Calculated properties

P42/nmc tetragonal modification of ZrO2, clamped to the polar phase's (011) plane at +1% biaxial strain, in its own lowest orientation by HSE06 on r2SCAN+rVV10 geometries (remark: not checked against measurements) => ΔE_HOMO relative to the polar Pca2_1 film, aligned at the anions -0.13 eV, anion-aligned conduction band edge, with the polar Pca21 film's conduction band edge as zero 0.11 eV
polar orthorhombic (Pca21) ZrO2 with Er on 6.25% of the cation sites and compensating vacancies on 1.56% of the O sites, clamped to the polar phase's (111) plane at 0% biaxial strain, in its own lowest orientation, one quasi-random Zr30Er2O63 cell by HSE06 on r2SCAN+rVV10 geometries (remark: not checked against measurements; 4f levels left out) => ΔE_HOMO relative to the polar Pca2_1 film, aligned at the anions 0.00 eV, anion-aligned conduction band edge, with the polar Pca21 film's conduction band edge as zero 0.00 eV
Ba-substituted m-phase ZrO2 (P21/c) with a Ba cation fraction of 6.25% and a compensating O-vacancy fraction of 3.12%, clamped to the polar phase's (001) plane at 0% biaxial strain, in its own lowest orientation, one quasi-random Zr30Ba2O62 cell by HSE06 on r2SCAN+rVV10 geometries (remark: not checked against measurements) => ΔE_HOMO relative to the polar Pca2_1 film, aligned at the anions -0.08 eV, anion-aligned conduction band edge, with the polar Pca21 film's conduction band edge as zero 0.03 eV
polar orthorhombic (Pca21) HfO2 with La on 6.25% of the cation sites and compensating vacancies on 1.56% of the O sites, clamped to the polar phase's (001) plane at -1% biaxial strain, in its own lowest orientation, one quasi-random Hf30La2O63 cell by HSE06 on r2SCAN+rVV10 geometries (remark: not checked against measurements) => ΔE_HOMO relative to the polar Pca2_1 film, aligned at the anions 0.00 eV, anion-aligned conduction band edge, with the polar Pca21 film's conduction band edge as zero 0.00 eV
Sn-doped monoclinic Hf0.5Zr0.5O2 (P21/c) with 6.25% of cation sites substituted, clamped to the polar phase's (111) plane at -2% biaxial strain, in its own lowest orientation, one quasi-random Hf15Zr15Sn2O64 cell by HSE06 on r2SCAN+rVV10 geometries (remark: not checked against measurements; the monoclinic phase is strongly distorted) => ΔE_HOMO relative to the polar Pca2_1 film, aligned at the anions -0.15 eV, anion-aligned conduction band edge, with the polar Pca21 film's conduction band edge as zero 0.08 eV
Sc-substituted Pbca Hf0.5Zr0.5O2 (antipolar orthorhombic), Sc/(all cations) = 12.5%, compensating O vacancy site fraction = 3.12%, clamped to the polar phase's (001) plane at -2% biaxial strain, in its own lowest orientation, one quasi-random Hf14Zr14Sc4O62 cell by HSE06 on r2SCAN+rVV10 geometries (remark: not checked against measurements; the polar phase is strongly distorted) => ΔE_HOMO relative to the polar Pca2_1 film, aligned at the anions -0.21 eV, anion-aligned conduction band edge, with the polar Pca21 film's conduction band edge as zero -0.23 eV
polar orthorhombic (Pca21) HfO2 with Y on 6.25% of the cation sites and compensating vacancies on 1.56% of the O sites, clamped to the polar phase's (111) plane at +3% biaxial strain, in its own lowest orientation, one quasi-random Hf30Y2O63 cell by HSE06 on r2SCAN+rVV10 geometries (remark: not checked against measurements) => ΔE_HOMO relative to the polar Pca2_1 film, aligned at the anions 0.00 eV, anion-aligned conduction band edge, with the polar Pca21 film's conduction band edge as zero 0.00 eV
antipolar orthorhombic (Pbca) HfO2 with Nd on 6.25% of the cation sites and compensating vacancies on 1.56% of the O sites, clamped to the polar phase's (111) plane at +2% biaxial strain, in its own lowest orientation, one quasi-random Hf30Nd2O63 cell by HSE06 on r2SCAN+rVV10 geometries (remark: not checked against measurements; 4f levels left out) => ΔE_HOMO relative to the polar Pca2_1 film, aligned at the anions -0.09 eV, anion-aligned conduction band edge, with the polar Pca21 film's conduction band edge as zero 0.75 eV
P42/nmc-phase ZrO2 whose cation sites are 6.25% In and whose O sites are 1.56% vacant, the vacancies compensating the dopant, clamped to the polar phase's (001) plane at 0% biaxial strain, in its own lowest orientation, one quasi-random Zr30In2O63 cell by HSE06 on r2SCAN+rVV10 geometries (remark: not checked against measurements) => ΔE_HOMO relative to the polar Pca2_1 film, aligned at the anions -0.13 eV, anion-aligned conduction band edge, with the polar Pca21 film's conduction band edge as zero 0.06 eV
polar orthorhombic (Pca21) Hf0.5Zr0.5O2 with La on 12.5% of the cation sites and compensating vacancies on 3.12% of the O sites, clamped to the polar phase's (001) plane at 0% biaxial strain, in its own lowest orientation, one quasi-random Hf14Zr14La4O62 cell by HSE06 on r2SCAN+rVV10 geometries (remark: not checked against measurements) => ΔE_HOMO relative to the polar Pca2_1 film, aligned at the anions 0.00 eV, anion-aligned conduction band edge, with the polar Pca21 film's conduction band edge as zero 0.00 eV
Ce-doped t-ZrO2 (P42/nmc, 12.5% Ce on cation sites), clamped to the polar phase's (111) plane at +2% biaxial strain, in its own lowest orientation, one quasi-random Zr28Ce4O64 cell by HSE06 on r2SCAN+rVV10 geometries (remark: not checked against measurements; the tetragonal cell is distorted, and is tetragonal only on average) => ΔE_HOMO relative to the polar Pca2_1 film, aligned at the anions -0.06 eV, anion-aligned conduction band edge, with the polar Pca21 film's conduction band edge as zero 0.06 eV
polar orthorhombic (Pca21) ZrO2 with Sc on 12.5% of the cation sites and compensating vacancies on 3.12% of the O sites, clamped to the polar phase's (001) plane at -2% biaxial strain, in its own lowest orientation, one quasi-random Zr28Sc4O62 cell by HSE06 on r2SCAN+rVV10 geometries (remark: not checked against measurements; the polar phase is strongly distorted) => ΔE_HOMO relative to the polar Pca2_1 film, aligned at the anions -0.12 eV, anion-aligned conduction band edge, with the polar Pca21 film's conduction band edge as zero -0.20 eV